Relaxed structures from a DFT study of B on Ga's site next to In on Ga's site in GaN (P63mc)

They can include metastable forms, forms that only their symmetry keeps from distorting, and reference structures, such as a clean host or a free molecule. Many lattices were held, and may come from another functional. Learned potentials proposed many of the starting structures, and made any amorphous part.

A supercell with the defect (1 B, 34 Ga, 1 In and 36 N atoms, charge +1, net moment 1 μB), relaxed in r2SCAN:
72
Lattice="-7.9599 2.7574 5.1846 7.9599 -2.7574 5.1846 4.7759 8.2721 5.1846" pbc="T T T"
N -0.003 1.843 1.942
Ga 1.591 0.927 2.592
Ga -1.589 0.963 2.6
N 4.821 0.872 4.544
N 1.585 0.95 4.545
N 3.22 3.641 4.534
N -3.187 3.658 4.537
N 0.046 3.743 4.55
N 6.386 -2.163 4.576
N -1.591 0.945 4.551
Ga 4.819 -0.976 5.175
Ga -3.205 1.838 5.188
Ga 3.215 1.806 5.179
Ga 6.365 1.843 5.185
Ga 0.012 1.882 5.185
Ga -1.603 4.579 5.185
Ga 1.692 4.617 5.179
Ga 4.728 4.652 5.178
N 4.776 -0.93 7.126
N -3.158 1.831 7.139
N -0.003 1.837 7.145
N 3.194 1.838 7.13
N 6.372 1.827 7.128
N -4.767 4.583 7.135
N -1.59 4.603 7.14
N 1.597 4.599 7.129
N 4.771 4.608 7.12
N 6.358 7.364 7.118
N 7.977 4.591 7.182
N 0.004 7.349 7.273
N 3.183 7.35 7.389
Ga -1.58 0.892 7.743
Ga 7.961 6.466 7.743
Ga 1.603 0.931 7.77
Ga 4.781 0.916 7.768
Ga 7.964 0.928 7.776
Ga -3.171 3.669 7.778
Ga -0.002 3.677 7.772
Ga 3.19 3.675 7.776
Ga 6.351 3.66 7.751
Ga -4.765 6.417 7.772
Ga -1.605 6.431 7.81
Ga 1.569 6.399 7.837
Ga 4.819 6.416 7.786
Ga 0.003 9.201 7.816
N 1.597 0.931 9.716
N -0.026 3.628 9.729
N 6.294 3.622 9.687
N 3.174 3.674 9.729
N 9.951 3.754 9.714
N 4.795 6.432 9.738
N 7.962 6.576 9.671
N 1.578 6.414 9.781
N -1.626 6.471 9.762
N -0.054 9.203 9.766
N -3.39 9.342 9.755
B 11.209 4.568 9.868
In 8.058 4.59 10.346
Ga 3.194 7.358 10.327
Ga -0.02 1.763 10.361
Ga 3.191 1.832 10.365
Ga 1.574 4.555 10.378
Ga 4.764 4.587 10.371
Ga -0.017 7.358 10.392
Ga 6.367 7.393 10.371
Ga -1.661 10.148 10.363
N 1.603 4.589 12.333
N 4.779 4.604 12.334
N 3.209 7.356 12.258
N 6.375 7.354 12.334
Ga 1.649 6.433 12.901
Ga 4.776 6.446 12.92

A supercell with the defect (1 B, 34 Ga, 1 In and 36 N atoms, charge +1, net moment 1 μB), relaxed in HSE06:
72
Lattice="-7.9599 2.7574 5.1846 7.9599 -2.7574 5.1846 4.7759 8.2721 5.1846" pbc="T T T"
N -0.003 1.842 1.941
Ga 1.591 0.927 2.592
Ga -1.589 0.975 2.607
N 1.585 0.949 4.545
N 4.82 0.873 4.545
N 3.219 3.642 4.535
N -3.186 3.659 4.538
N 0.046 3.742 4.55
N 6.386 -2.163 4.571
N -1.591 0.948 4.554
Ga 4.815 -0.975 5.174
Ga -3.204 1.839 5.189
Ga 3.214 1.807 5.179
Ga 6.365 1.842 5.184
Ga 0.013 1.88 5.186
Ga -1.602 4.58 5.184
Ga 1.693 4.616 5.178
Ga 4.727 4.649 5.177
N 4.777 -0.93 7.126
N -3.16 1.832 7.14
N -0.001 1.837 7.145
N 3.193 1.839 7.131
N 6.372 1.827 7.129
N -4.768 4.583 7.136
N -1.59 4.603 7.141
N 1.597 4.6 7.13
N 4.772 4.607 7.12
N 6.357 7.363 7.118
N 7.976 4.592 7.182
N 0.004 7.349 7.269
N 3.183 7.35 7.424
Ga -1.581 0.891 7.735
Ga 7.962 6.466 7.744
Ga 1.603 0.93 7.77
Ga 4.78 0.917 7.768
Ga 7.965 0.93 7.775
Ga -3.171 3.67 7.778
Ga -0.003 3.676 7.771
Ga 3.19 3.675 7.776
Ga 6.353 3.659 7.751
Ga -4.765 6.417 7.772
Ga -1.605 6.431 7.809
Ga 1.557 6.393 7.845
Ga 4.829 6.409 7.794
Ga 0.002 9.2 7.815
N 1.598 0.93 9.717
N -0.026 3.628 9.729
N 6.298 3.623 9.688
N 3.175 3.674 9.73
N 9.947 3.757 9.711
N 4.797 6.43 9.741
N 7.962 6.573 9.672
B 11.208 4.57 9.847
N 1.576 6.413 9.784
N -1.625 6.47 9.762
N -0.053 9.203 9.766
N -3.392 9.343 9.751
In 8.058 4.592 10.345
Ga 3.194 7.358 10.325
Ga -0.016 1.763 10.36
Ga 3.191 1.833 10.365
Ga 1.576 4.555 10.378
Ga 4.766 4.586 10.37
Ga -0.018 7.359 10.391
Ga 6.368 7.392 10.371
Ga -1.66 10.148 10.362
N 1.603 4.589 12.333
N 4.779 4.603 12.334
N 3.208 7.356 12.255
N 6.375 7.354 12.334
Ga 1.649 6.434 12.894
Ga 4.775 6.446 12.912

A supercell with the defect (1 B, 34 Ga, 1 In and 36 N atoms, charge +1, net moment 1 μB), relaxed in PBEsol:
72
Lattice="-7.9599 2.7574 5.1846 7.9599 -2.7574 5.1846 4.7759 8.2721 5.1846" pbc="T T T"
N 0.005 1.843 1.946
Ga -1.589 0.878 2.511
Ga 1.591 0.926 2.599
N -1.589 0.916 4.481
N 4.816 0.881 4.542
N 1.583 0.952 4.55
N 3.221 3.643 4.532
N -3.185 3.653 4.543
N 6.377 -2.115 4.629
N 0.035 3.73 4.551
Ga 4.823 -0.967 5.185
Ga -3.18 1.819 5.178
Ga 3.211 1.814 5.183
Ga 6.369 1.847 5.188
Ga -0.011 1.865 5.178
Ga -1.603 4.585 5.187
Ga 1.68 4.619 5.187
Ga 4.739 4.658 5.186
B 3.229 7.327 5.174
N 3.192 7.343 6.853
N 4.769 -0.934 7.131
N -3.147 1.82 7.136
N -0.021 1.832 7.143
N 3.195 1.829 7.134
N 6.371 1.828 7.13
N -4.763 4.585 7.135
N -1.59 4.607 7.141
N 1.602 4.588 7.134
N 4.77 4.6 7.124
N 6.363 7.37 7.124
N 7.994 4.582 7.177
N 0.009 7.353 7.275
Ga 1.642 6.436 7.741
Ga 4.751 6.451 7.704
Ga 7.957 6.458 7.743
Ga -1.585 0.864 7.827
Ga 1.588 0.923 7.767
Ga 4.782 0.901 7.777
Ga 7.966 0.923 7.779
Ga -3.171 3.658 7.776
Ga -0.001 3.674 7.775
Ga 3.19 3.665 7.783
Ga 6.353 3.667 7.751
Ga 9.636 3.684 7.802
Ga -4.765 6.423 7.77
Ga -1.604 6.436 7.812
Ga -0.013 9.204 7.815
N 1.594 0.93 9.714
N -0.017 3.645 9.73
N 6.278 3.627 9.686
N 3.175 3.674 9.734
N 1.611 6.43 9.705
N 4.772 6.446 9.671
N 7.955 6.583 9.67
N 9.928 3.737 9.77
N -1.614 6.468 9.763
N -0.042 9.202 9.765
N -3.377 9.329 9.814
In 8.047 4.592 10.349
Ga 3.197 7.363 10.342
Ga -0.024 1.778 10.368
Ga 3.189 1.832 10.368
Ga 1.583 4.589 10.369
Ga 4.76 4.618 10.366
Ga 0.017 7.351 10.379
Ga 6.345 7.385 10.364
Ga -1.653 10.138 10.372
N 1.603 4.604 12.33
N 4.782 4.624 12.335
N 6.352 7.346 12.332
N 3.208 7.359 12.267
Ga 4.742 6.462 13.013

A supercell with the defect (1 B, 34 Ga, 1 In and 36 N atoms, charge +1, net moment 1 μB), relaxed in RPBE:
72
Lattice="-7.9599 2.7574 5.1846 7.9599 -2.7574 5.1846 4.7759 8.2721 5.1846" pbc="T T T"
N 0.005 1.844 1.947
Ga -1.589 0.875 2.509
Ga 1.591 0.927 2.6
N -1.589 0.916 4.478
N 4.818 0.879 4.542
N 3.223 3.641 4.531
N -3.185 3.652 4.544
N 6.377 -2.123 4.632
N 1.581 0.953 4.552
N 0.036 3.734 4.552
Ga 4.826 -0.97 5.184
Ga -3.18 1.817 5.178
Ga 3.213 1.812 5.183
Ga 6.369 1.848 5.187
Ga -0.014 1.867 5.178
Ga -1.604 4.585 5.188
Ga 1.681 4.62 5.186
Ga 4.738 4.662 5.184
B 3.229 7.327 5.175
N 3.192 7.344 6.845
N 4.768 -0.935 7.132
N -3.145 1.818 7.137
N -0.023 1.833 7.144
N 3.195 1.829 7.134
N 6.371 1.828 7.13
N -4.762 4.584 7.136
N -1.59 4.608 7.141
N 1.602 4.587 7.134
N 4.77 4.601 7.124
N 6.363 7.37 7.124
N 7.996 4.58 7.179
N 0.01 7.352 7.275
Ga 1.645 6.436 7.74
Ga 4.749 6.453 7.702
Ga 7.957 6.458 7.742
Ga -1.585 0.863 7.832
Ga 1.588 0.923 7.765
Ga 4.783 0.9 7.777
Ga 7.966 0.924 7.779
Ga -3.171 3.656 7.776
Ga -0.001 3.675 7.775
Ga 3.191 3.665 7.783
Ga 6.353 3.668 7.75
Ga 9.637 3.683 7.804
Ga -4.765 6.423 7.769
Ga -1.604 6.437 7.812
Ga -0.013 9.204 7.815
N 1.594 0.932 9.713
N -0.019 3.644 9.731
N 6.277 3.628 9.687
N 3.176 3.674 9.736
N 1.611 6.43 9.704
N 4.772 6.447 9.668
N 7.954 6.584 9.67
N 9.935 3.738 9.772
N -1.614 6.47 9.765
N -0.044 9.202 9.767
N -3.381 9.334 9.817
In 8.05 4.589 10.347
Ga 3.197 7.364 10.341
Ga -0.027 1.777 10.367
Ga 3.189 1.831 10.368
Ga 1.581 4.589 10.369
Ga 4.76 4.621 10.367
Ga 0.018 7.35 10.38
Ga 6.343 7.384 10.365
Ga -1.654 10.139 10.371
N 1.603 4.605 12.33
N 4.782 4.626 12.336
N 6.351 7.345 12.333
N 3.208 7.36 12.264
Ga 4.741 6.462 13.016
